First-principles data

Q: What does r2SCAN give for LaMg2Zn (F-43m)?
A: The modulus of rigidity (G) is 28.9 GPa, the Young's modulus E is 71.7 GPa, the Poisson ratio is 0.24, the volumetric mass density is 4.39 g/cm3, the bulk modulus B is 46.1 GPa and the universal elastic anisotropy index is 0.22.

Task: estimate the r2SCAN+rVV10 result for BaPbSn2Se4 (P2/m).
Answer: hole effective mass along a direction 4° from [10−1] 0.14 m0 and effective hole mass at right angles to that direction 0.13 m0